At the LAK ΔSCF on r2SCAN geometries level, the O atom (of those within 4 Å) whose 1s level changes most at an O vacancy holding two H (charge 0) in amorphous oxide with a metal composition of In:Ga:Zn = 2:1:1 (remark: not checked against measurements; a learned potential made the glass; some sites include a lasting rearrangement of the glass) shows a mean O 1s core-level binding-energy shift over 8 sites (relative to the O mean in the defect-free film) of 0.01 eV, an Eb(O 1s, lowest of 8 sites) − Eb(O 1s, defect-free film mean) of -0.54 eV, an O 1s chemical shift with respect to the average O 1s binding energy in the defect-free film, highest of 8 sites of 0.63 eV and a 1σ scatter in ΔEB(O 1s) over 8 sites of 0.37 eV.
According to HSE06 ΔSCF on r2SCAN geometries, an O atom (neighbours Ga at 1.85 Å (which has 4 O), Zn at 2.04 Å (4 O), In at 2.07 Å (5 O); 1.38 Å from the defect) at an O vacancy (charge +2; the missing O was bonded to 2 In and 1 Ga; nearest metals Ga at 2.0 Å, In at 2.4 Å, In at 2.4 Å, Zn at 3.1 Å and Ga at 3.3 Å) in amorphous oxide with a metal composition of In:Ga:Zn = 2:1:2 (remark: not checked against measurements; a learned potential made the glass; without the cell's charged background, about 0.2 eV higher per unit of positive charge) has a ΔBE(O 1s) relative to the O mean in the defect-free film of 0.97 eV.